## BN, primary B recoil, hexagonal BN structure, bonded to 3 N, 192-atom cell at 0 K, at r2SCAN+rVV10's lattice, kicked about 3° off [11-20], 33° from pointing at a bonded neighbour, on a line that passes 0.1 Å from the B atom 2.5 Å ahead, one trajectory after a recoil of 81 eV
DFT-r2SCAN results
remark: not checked against measurements
maximum potential energy along the trajectory relative to the perfect crystal: 56.74 eV